Zn2Au2LaLi in C2/m / r2SCAN meta-GGA / DOS within ~0.2 eV of E_F: 0.517 states/eV per atom / Voigt–Reuss–Hill shear modulus: 21.50 GPa / Young's modulus E in the Hill approximation: 59.13 GPa / Hill-averaged Poisson ratio: 0.375 / longitudinal sound velocity v_l (polycrystalline): 3.387 km/s / aggregate shear-wave velocity V_S: 1.515 km/s
MnNi5Fe2 in I4/mmm / rev-vdW-DF2+SOC / DOS within ~0.2 eV of E_F: 0.881 states/eV per atom / largest local spin magnetic moment μ_spin: 3.138 μB / max. abs. orbital moment on a single atom: 0.053 μB
IrCo2RuSi4 in Pmmm / DFT (PBEsol) / computed energy band gap: 0.00 eV
GaBaBO4 in Pnma, on the lattice of PbGaBO4 / HSE06 hybrid DFT / computed minimum direct band gap: 5.232 eV
Ga3B4As4Sb3 in R3m / r2SCAN meta-GGA / average volume per atom: 19.4 Å3/atom
Fe9PdMn2 in P4/mmm / r2SCAN meta-GGA / DOS within ~0.4 eV of E_F: 0.886 states/eV per atom / spin polarization near E_F: 1.56 % / largest local spin magnetic moment μ_spin: 2.746 μB
CuAg2PO4 in P1, -1.6% uniaxial strain along [001] / DFT (PBEsol) / computed minimum direct band gap: 0.919 eV
SrFe2Se4 in I4/m, +1.6% biaxial strain in the (001) plane / DFT (PBEsol) / unit cell dimension a: 7.683 Å / lattice parameter c: 5.156 Å / D_calc: 5.622 g/cm^3 / average nearest-neighbor distance: 2.389 Å / shortest Se–X distance (X in the first shell): 2.241 Å / maximum distance from Se to its first-shell neighbors: 2.241 Å
InScLa2O6 in P2_1/c / HSE06 hybrid DFT / computed energy band gap: 5.24 eV
Cd2SiO4 in I4/mmm / B3LYP / computed energy band gap: 2.50 eV
Ag7Cu in I4/mmm / SevenNet-0 (machine-learned potential) (remark: doubtful) / Hill-averaged Poisson ratio: 0.415 / longitudinal sound velocity v_l (polycrystalline): 3.439 km/s / aggregate shear-wave velocity V_S: 1.310 km/s / Debye characteristic temperature from elastic data: 170.8 K
BaYMn4P4 in P4/mmm, at 6 GPa / rMS-RPBEl / computed energy band gap: 0.00 eV
CdAuF5 in P-1 / r2SCAN meta-GGA (remark: doubtful) / effective mass of electrons: 4.23 m_0
Al5FeMn4 in P4/mmm / DFT (PBEsol) / magnetic moment: 0.83 Bohr magnetons per atom
Ni4CoPtFe2 in P4/mmm / DFT-LDA / DOS within ~0.2 eV of E_F: 0.876 states/eV per atom / spin polarization near E_F: -54.18 % / Voigt–Reuss–Hill shear modulus: 116.0 GPa / Young's modulus E in the Hill approximation: 301.6 GPa / C11: 342.1 GPa / C12: 208.2 GPa
antifluorite Mg2C, +1% uniaxial strain along [111] / DFT (PBEsol) / average volume per atom: 13.4 Å3/atom